Calculated properties

## bulk SnF4 [I4/mmm], etch reaction SnF4(s) + 2 CH3OH(g) → SnF2(OCH3)2(g) + 2 HF(g)
r²SCAN+rVV10 results
energy of the overall reaction per atom removed: 2.63 eV

## InF3(01-12), reaction In* + 3 F* + 2 H2O(g) → In vacancy + InF(OH)2(g) + 2 HF(g) at a top In atom (originally bonded to 6 F), 1.17 nm² cell
RPBE//r²SCAN+rVV10 results
remark: r2SCAN+rVV10 missed its lab check on which materials etch
energy of the overall reaction per atom removed: 3.85 eV

## bulk ZrO2 [P21/c], etch reaction ZrO2(s) + 4 CF3COOH(g) → Zr(CF3COO)4(g) + 2 H2O(g)
r²SCAN+rVV10 results
energy of the overall reaction per atom removed: 0.60 eV

## LaF<sub>3</sub> in its bulk form [P-3c1], etch reaction LaF3(s) + 2 CF3COOH(g) → LaF(CF3COO)2(g) + 2 HF(g)
HSE06-D3(BJ)//r²SCAN+rVV10 results
remark: only r2SCAN+rVV10 has a lab check's verdict
energy of the overall reaction per atom removed: 3.96 eV

## MgCl<sub>2</sub> in its bulk form [R-3m], etch reaction MgCl2(s) + PF3(g) → MgCl2(PF3)(g)
ωB97M-V//r²SCAN+rVV10 results
remark: only r2SCAN+rVV10 has a lab check's verdict
energy of the overall reaction per atom removed: 2.46 eV

## GaF<sub>3</sub>(01-12) surface at a six-coordinate site, reaction Ga* + 3 F* + 3 CH3OH(g) → Ga vacancy + Ga(OCH3)3(g) + 3 HF(g) at a top Ga atom (originally bonded to 6 F), periodic surface cell, 2.01 nm² in area
ωB97M-V//r²SCAN+rVV10 results
remark: r2SCAN+rVV10 missed its lab check on which materials etch
energy of the overall reaction per atom removed: 5.18 eV

## CoCl<sub>2</sub> in its bulk form [R-3m], etch reaction CoCl2(s) + 2 H2O(g) → Co(OH)2(g) + 2 HCl(g)
RPBE//r²SCAN+rVV10 results
remark: only r2SCAN+rVV10 has a lab check's verdict
energy of the overall reaction per atom removed: 2.35 eV

## (10-10) LaCl<sub>3</sub>, reaction La* + 3 Cl* + 3 Hdmae(g) → La vacancy + La(dmae)3(g) + 3 HCl(g) (dmae = 2-dimethylaminoethoxide) at a top La atom (originally bonded to 8 Cl), periodic surface cell, 1.96 nm² in area
HSE06-D3(BJ)//r²SCAN+rVV10 results
remark: r2SCAN+rVV10 missed its lab check on which materials etch
energy of the overall reaction per atom removed: 5.65 eV

## Ni(111) with an adatom, reaction Ni* + 2 HCl(g) + CO(g) → NiCl2(CO)(g) + H2(g) at the added Ni atom (originally bonded to 3 Ni), 1.30 nm² cell
RPBE//r²SCAN+rVV10 results
remark: not checked against measurements; another spin state is close in energy
energy of the overall reaction per atom removed: -0.72 eV

## (111) BaF<sub>2</sub>, reaction Ba* + 2 F* + HCOOH(g) → Ba vacancy + BaF(HCOO)(g) + HF(g) at a top Ba atom (originally bonded to 7 F), periodic surface cell, 1.48 nm² in area
RPBE//r²SCAN+rVV10 results
remark: r2SCAN+rVV10 missed its lab check on which materials etch
energy of the overall reaction per atom removed: 4.17 eV

## (111) CdF<sub>2</sub>, reaction Cd* + 2 F* + Si(CH3)3(OCH3)(g) → Cd vacancy + CdF(OCH3)(g) + SiF(CH3)3(g) at a top Cd atom (originally bonded to 7 F), periodic surface cell, 1.50 nm² in area
r²SCAN+rVV10 results
remark: this method missed its lab check on which materials etch
energy of the overall reaction per atom removed: 4.63 eV

## AlF<sub>3</sub> in its bulk form [R-3c], etch reaction AlF3(s) + 3 Hdmae(g) → Al(dmae)3(g) + 3 HF(g) (dmae = 2-dimethylaminoethoxide)
ωB97M-V//r²SCAN+rVV10 results
remark: only r2SCAN+rVV10 has a lab check's verdict
energy of the overall reaction per atom removed: 2.95 eV

## chlorinated m-HfO<sub>2</sub>(-111) with 9.2 Cl/nm², reaction Hf* + 4 Cl* + 3 Hdmae(g) → Hf vacancy + HfCl(dmae)3(g) + 3 HCl(g) (dmae = 2-dimethylaminoethoxide) at a top Hf atom (originally bonded to 4 O and 3 Cl), periodic surface cell, 1.31 nm² in area
RPBE//r²SCAN+rVV10 results
remark: r2SCAN+rVV10 missed its lab check on which materials etch; includes the strain of a crowded layer; may include a rearrangement of the surface
energy of the overall reaction per atom removed: -1.32 eV

## SnO<sub>2</sub> in its bulk form [P42/mnm], etch reaction SnO2(s) + 4 Htfac(g) → Sn(tfac)4(g) + 2 H2O(g) (tfac = trifluoroacetylacetonate)
rev-vdW-DF2//r²SCAN+rVV10 results
remark: only r2SCAN+rVV10 has a lab check's verdict
energy of the overall reaction per atom removed: 0.84 eV

## amorphous ZrF4, reaction Zr* + 4 F* + 3 Ga(NMe2)3(g) → Zr vacancy + ZrF(NMe2)3(g) + 3 GaF(NMe2)2(g) at a top Zr atom (originally bonded to 6 F), 1.39 nm² cell
ωB97M-V//r²SCAN+rVV10 results
remark: r2SCAN+rVV10 missed its lab check on which materials etch; one site of one small amorphous model
energy of the overall reaction per atom removed: 4.46 eV

## bulk Al2O3 [R-3c], etch reaction 1/2 Al2O3(s) + 3 HCl(g) + en(g) → AlCl3(en)(g) + 1.5 H2O(g) (en = ethylenediamine)
rev-vdW-DF2//r²SCAN+rVV10 results
remark: only r2SCAN+rVV10 has a lab check's verdict
energy of the overall reaction per atom removed: -0.53 eV